Simulation summary

Crystal & Symmetry & System & experimental value & Functional & Remark & Result \\
\hline
KTaF6 & Fm-3m & - & - & PET-MAD-S 1.6 (machine-learned potential) & without LO-TO splitting & highest-frequency Γ mode without LO–TO splitting 683 cm⁻¹ \\
SiO2 & P21/c, No. 14 & -2.4% biaxial strain in the (001) plane & unstrained SiO2 (phase not stated): band gap = 9.0 eV (indirect) & HISS & - & computed E_gap 8.67 eV \\
LaYC4 & Cmmm, No. 65 & - & - & r2SCAN meta-GGA & - & heat of formation -0.38 eV/atom \\
HfZr2TaN4 & P3m1, No. 156 & - & - & DFT (PBEsol) & - & DOS near EF (about ±0.2 eV) 0.341 states/eV per atom; polycrystalline shear modulus in the Voigt-Reuss-Hill approximation 167.5 GPa; Young's modulus E in the Hill approximation 421.2 GPa; C11 541.3 GPa; C12 156.4 GPa; C13 163.9 GPa \\
MgCr2O5 & Cmcm, No. 63 & - & - & DFT (PBEsol) & without LO-TO splitting & highest-frequency Γ mode without LO–TO splitting 974 cm⁻¹ \\
Ni7Au & Fm-3m & - & - & MACE-MPA-0 (machine-learned potential) & - & wavenumber of the lowest-lying optical phonon at the Brillouin zone centre (negative if imaginary) 93.84 cm⁻¹ \\
MnO2 & Pnnm, No. 58 & - & MnO2 (phase not stated): density = 5.03 g/cm³ (298 K) & DFT (PBEsol) & - & lattice parameter a 4.332 angstrom; lattice parameter b 4.417 angstrom; length of lattice vector c 2.832 angstrom; calculated density 5.328 g/cm^3; mean nearest-neighbour (NN) spacing 1.867 angstrom \\
TiNbRu & I4mm, No. 107 & - & - & DFT (PBEsol) & - & mean atomic volume 15.4 Å3/atom \\
half-Heusler ZrNiGe & - & +3% biaxial strain in the (001) plane, other dimensions held & - & DFT (PBEsol) & - & strain energy per atom 30.18 meV/atom; average in-plane normal stress (+ tensile, − compressive) 9.241 GPa \\
MgYAu2 & P4/mmm, No. 123 & - & - & HSE06 hybrid DFT & - & DOS near EF (about ±0.4 eV) 0.414 states/eV per atom \\
ordered EuFe2As0.5P1.5 & Amm2, No. 38 & - & - & HSEsol & - & mean atomic volume 15.1 Å3/atom \\
NbCoSi & F-43m & - & - & DFT (PBEsol) & doubtful & mean high-frequency relative permittivity 22.53; static refractive index n(0) averaged over directions 4.747 \\
Zr2PbGeS6Se2 & Cm & - & - & r2SCAN+D3(BJ) & - & lattice parameter a 14.24 angstrom; lattice parameter b 3.684 angstrom; length of lattice vector c 10.82 angstrom; calculated density 4.755 g/cm^3; mean nearest-neighbour (NN) spacing 2.387 angstrom; conventional unit cell angle β 90.42 degrees \\
MnNi2CuN & P4/mmm & - & - & MACE-MPA-0 (machine-learned potential) & not the ground state & heat of formation -0.12 eV/atom \\
RbLi2As & Fm-3m, No. 225 & - & - & DFT (PBEsol) & doubtful: the cell is unstable against strain in DFT & C11 70.46 GPa; C12 7.51 GPa; C44 -9.88 GPa \\
HgBe4STe4 & R3m, No. 160 & - & - & HSE06 hybrid DFT & - & computed E_gap 1.14 eV \\
Ba2Pt & R-3m, No. 166 & - & - & DFT (PBEsol) & - & wavenumber of the lowest-lying optical phonon at the Brillouin zone centre (negative if imaginary) 66.95 cm⁻¹; phonon-induced electrical resistivity parallel to the basal plane at 300 K 21.51 uOhm cm; phonon-limited resistivity along the c axis at 300 K 26.40 uOhm cm; electron-phonon coupling constant λ 0.137; electronic MFP λe (T = 300 K) 16.90 nm \\
Hf4BN3 & Pm-3m, No. 221 & - & - & PET-OMAD-S (machine-learned potential) & - & incompressibility 235 GPa \\
ordered Mg0.25Cd0.75Se & R3m, No. 160 & on the lattice of MgCd3S4 & - & DFT (PBEsol) & doubtful & mean high-frequency relative permittivity 6.739; static refractive index n(0) averaged over directions 2.596 \\
As4Se5 & P21/m & at 3 GPa & - & r2SCAN+D3(BJ) & - & mean atomic volume 24.6 Å3/atom \\
A15 V3Au & - & - & - & r2SCAN+SOC & - & DOS near EF (about ±0.2 eV) 1.631 states/eV per atom \\
HgO2 & Pa-3, No. 205 & at 5 GPa & - & DFT (PBEsol) & - & DOS near EF (about ±0.4 eV) 0.280 states/eV per atom \\
cubic antiperovskite Sr3SiO & Pm-3m & - & - & r2SCAN meta-GGA & - & wavenumber of the lowest-lying optical phonon at the Brillouin zone centre (negative if imaginary) 69.80 cm⁻¹ \\
Sr2IrNiO6 & Fm-3m & - & - & DFT-LDA & - & magnetic moment per atom 0.48 μ_B/atom \\